We ran r²SCAN on Y3Si5 on InAs(110) and found that its interface energy per unit area is -0.177 J/m2.
We ran r²SCAN on Os on AlAs(110) and found that its interface energy per unit area is 2.00 J/m2.
When CaGe2 on a Si(111) substrate is calculated with r²SCAN, the interface energy per unit area is -0.202 J/m2.
We ran r²SCAN on ZrSi2 on a Si(001) substrate and found that its interface energy per unit area is 0.968 J/m2.
We ran r²SCAN on PdCoO2 on an In2AsP(001) substrate and found that its interface energy per unit area is -1.72 J/m2.
We ran r²SCAN on ZrGe2 on an InGaAs2(001) substrate and found that its interface energy per unit area is -0.187 J/m2.
When W on CdS(0001) is calculated with r²SCAN, the interface energy per unit area is 1.35 J/m2.
When Ir on Si(111) is calculated with r²SCAN, the interface energy per unit area is -2.45 J/m2.
When Ho on a ZnS(110) substrate is calculated with r²SCAN, the interface energy per unit area is -4.70 J/m2.
We ran r²SCAN on Ba on a GaP(110) substrate and found that its interface energy per unit area is -1.88 J/m2.
We ran r²SCAN on NbB2 on an AlSb(001) substrate and found that its interface energy per unit area is 1.50 J/m2.
When NiGa on an InAs(001) substrate is calculated with r²SCAN, the interface energy per unit area is 0.895 J/m2.
When TiGe2 on an AlAs(001) substrate is calculated with r²SCAN, the interface energy per unit area is 1.03 J/m2.
When PdSi on Ge(111) is calculated with r²SCAN, the interface energy per unit area is 0.615 J/m2.
We ran r²SCAN on Bi on a Si(001) substrate and found that its interface energy per unit area is 0.647 J/m2.
When Re on an InAs(001) substrate is calculated with r²SCAN, the interface energy per unit area is 1.46 J/m2.
We ran r²SCAN on ZrSi2 on an In2AsP(110) substrate and found that its interface energy per unit area is -0.191 J/m2.
When Y3Ge5 on a ZnS(001) substrate is calculated with r²SCAN, the interface energy per unit area is -0.300 J/m2.
We ran r²SCAN on Ca on a SiGe(110) substrate and found that its interface energy per unit area is -1.42 J/m2.
When Ag on a Cd2SeTe(001) substrate is calculated with r²SCAN, the interface energy per unit area is 0.574 J/m2.
We ran r²SCAN on Al on a BP(001) substrate and found that its interface energy per unit area is 1.32 J/m2.
When TiAl on a CdSe(0001) substrate is calculated with r²SCAN, the interface energy per unit area is -0.170 J/m2.
We ran r²SCAN on Ta on an InAs(001) substrate and found that its interface energy per unit area is -0.213 J/m2.
We ran r²SCAN on Pt2Ge on an InP(110) substrate and found that its interface energy per unit area is 0.340 J/m2.